tetragonal Bi$_{2}$ZnO$_{6}$ (1 1 0) surface (P4$_{2}$/mnm) by DFT (r2SCAN) -> surface energy 0.93 J/m2
tetragonal NaSrP (1 1 0) surface (P4/nmm) by r²SCAN+rVV10 -> surface energy 0.70 J/m2
trigonal K$_{3}$(TeO$_{3}$)I (0001) surface (P3) by DFT (r2SCAN) (remark: perhaps lowered by a distortion) -> surface energy 0.15 J/m2
β-NaFeO2-type MgSnN$_{2}$ (2 1 0) surface by DFT (r2SCAN) -> surface energy 1.87 J/m2
Sc2MnNi2Ga (P-3m1), (01-13) surface by DFT (r2SCAN) -> surface energy 1.76 J/m2
TaNiB (Cmcm), (150) surface, no spin by DFT (r2SCAN) -> surface energy 3.12 J/m2
orthorhombic FeRhAl$_{2}$ (0 0 1) surface (Pmmn) by DFT (r2SCAN) -> surface energy 1.59 J/m2
cubic TaFe$_{2}$ (1 1 0) surface (Fd-3m) by DFT (r2SCAN) -> surface energy 2.93 J/m2
cubic ScMnNi$_{4}$ (1 0 0) surface (F-43m) by DFT (r2SCAN) -> surface energy 2.17 J/m2
orthorhombic Mo$_{2}$Re$_{2}$H$_{3}$ (0 1 0) surface (Pbam) by DFT (r2SCAN) -> surface energy 2.11 J/m2
tetragonal TlGaAs$_{2}$ (1 0 1) surface (I-42d) by r²SCAN+rVV10 -> surface energy 0.64 J/m2
trigonal Nb$_{33}$B$_{6}$N$_{14}$ (01-11) surface (P321) by DFT (r2SCAN) -> surface energy 2.84 J/m2
cubic NaBaMnRuO$_{6}$ (3 1 1) surface (F-43m) by DFT (r2SCAN) -> surface energy 0.63 J/m2
tetragonal Pd$_{2}$CoIn (3 1 0) surface (I4/mmm) by DFT (PBEsol) -> surface energy 1.60 J/m2
rhombohedral GdCuZn$_{2}$Cr$_{8}$S$_{16}$ (11-20) surface (R3m) by DFT (r2SCAN) -> surface energy 0.89 J/m2
rhombohedral SrZrO$_{3}$ (01-12) surface (R-3) by DFT (r2SCAN) -> surface energy 1.00 J/m2
BaCoPd4 (P-6m2), (21-32) surface by DFT (PBEsol) -> surface energy 1.38 J/m2
Ba2AgScO4 (P4/mmm), (101) surface by DFT (r2SCAN) -> surface energy 0.85 J/m2
tetragonal Co$_{2}$Be (0 0 1) surface (I4/mcm) by DFT (r2SCAN) -> surface energy 2.83 J/m2
ε-FeSi-type NiSi (2 1 0) surface, non-spin-polarized by DFT (r2SCAN) -> surface energy 1.00 J/m2
rhombohedral Sc$_{2}$Se$_{3}$ (0001) surface (R-3c) by DFT (r2SCAN) -> surface energy 0.13 J/m2
V12Cu3Ga5N4 (R3), (12-32) surface by DFT (r2SCAN) -> surface energy 2.60 J/m2
orthorhombic BaMgSe$_{2}$ (1 0 1) surface (Pnma) by r²SCAN+rVV10 -> surface energy 0.62 J/m2
cubic ScTi$_{3}$Mn$_{4}$ (1 0 0) surface (Im-3m) by DFT (r2SCAN) -> surface energy 1.47 J/m2
cubic FeRh$_{3}$Al$_{4}$ (1 1 0) surface (Im-3m) by DFT (r2SCAN) -> surface energy 2.06 J/m2
trigonal Co$_{2}$NiZnGa$_{2}$ (11-20) surface (P-3m1) by DFT (r2SCAN) -> surface energy 1.61 J/m2
tetragonal Cu$_{2}$IrMoRe$_{2}$S$_{8}$ (0 0 1) surface (I-42m) by DFT (r2SCAN) (remark: may be polar) -> surface energy 0.88 J/m2
monoclinic Ir$_{2}$WO$_{6}$ (1 0 2) surface (P2/c) by DFT (r2SCAN) -> surface energy 1.38 J/m2
hexagonal TcMnOs$_{6}$ (20-21) surface (P-6m2) by DFT (r2SCAN) -> surface energy 3.36 J/m2
Mo2Si (I4/mcm), (103) surface by DFT (r2SCAN) -> surface energy 2.79 J/m2
β-Li$_{3}$PO$_{4}$ (0 1 0) surface by DFT (r2SCAN) -> surface energy 0.57 J/m2
TiMo6Mn (R-3m), (41-50) surface by DFT (PBEsol) -> surface energy 3.21 J/m2